Computed values

crystal; symmetry; method; result
Sc₄TiSb₅; I4/mmm; DFT-r2SCAN; volume 24.7 Å³/atom
Ce2PaO6; P-3m1; DFT-r2SCAN; computed band gap with spin-orbit coupling 0.00 eV
RbKAuAs; Ama2; r²SCAN+rVV10 shifted to the HSE06 gap; "refractive index at long wavelengths 2.63; electronic permittivity 6.92; refractive index at 589 nm 3.28; birefringence at long wavelengths 0.557; birefringence at 589 nm 0.838; onset of direct absorption at 1 per μm 2.12 eV"
CaAl2Si3O10·2H2O; Cc; DFT-r2SCAN; "gap slope with pressure 98.4 meV/GPa; computed gap slope with log volume -5.29 eV; computed least direct gap slope with log volume -5.30 eV; hydrostatic bulk modulus 53.7 GPa"
Y4AuZn2Al; R-3m; DFT-r2SCAN; "quadrupole coupling size (Al) 1.29 MHz; highest NQR line (Al) 0.388 MHz"
Ti₄Sn₂BN; P3̄m1; DFT-r2SCAN; "nearest neighbours (Ti–N) 2.12 Å; nearest neighbours (Ti–B) 2.19 Å; nearest neighbours (Ti–Sn) 2.96 Å"
Li₂Ba₂USe₅; C2/m; r²SCAN+rVV10; "electron density of states mass 7.9 m_e; effective density of conduction states at 300 K 5.6e+20 per cm³; distance to the next conduction band of its spin 0.20 eV; hole mass 1.6 m_e; hole density of states mass 2.3 m_e; effective density of valence states at 300 K 8.8e+19 per cm³"
KFe₂I₈; C2/m; r²SCAN+U+rVV10; "mean Bader basin volume (K) 23.3 Å³; mean Bader basin volume (Fe) 14.2 Å³; mean Bader basin volume (I) 52.8 Å³"
Bi₂W₃O₁₀(TeO₃)₂; C2/c; DFT-r2SCAN; "electron density of states mass 9.1 m_e; effective density of conduction states at 300 K 6.9e+20 per cm³; distance to the next conduction band 0.00 eV; hole mass 6.2 m_e; hole density of states mass 6.7 m_e; effective density of valence states at 300 K 4.4e+20 per cm³"
Ta₂Al₅Ge₅; Cmcm; DFT-r2SCAN; "reflectance (450 nm) 56 %; reflectance (550 nm) 54 %; reflectance (633 nm) 53 %; reflectance (650 nm) 53 %"
Ti₈CoSb₂; C2/m; DFT-r2SCAN; "nearest neighbours (Ti–Co) 2.43 Å; nearest neighbours (Ti–Ti) 2.56 Å; nearest neighbours (Ti–Sb) 2.80 Å"
AsBr5Cl6; P-1; DFT-HSE06; computed band gap 2.01 eV
K₂CeSi₆O₁₅; C2/c; DFT-r2SCAN; "electrons per atom (filled shells, Si 3p) 0.9; band centre from the valence band top (filled shells, Si 3p) -4.28 eV; electrons per atom (filled shells, O 2p) 5.1; band centre from the valence band top (filled shells, O 2p) -2.30 eV"
Na₂Ag₂CaBr₆; C2/m; r²SCAN+rVV10; formation energy -1.42 eV/atom
Sc₂CBi; P6₃/mmc; DFT-r2SCAN; band centre from the Fermi level (filled shells, Bi 6p) -3.20 eV
Bi₂PdF₈; C2/m; r²SCAN+rVV10; electron mass (along b) 2.7 m_e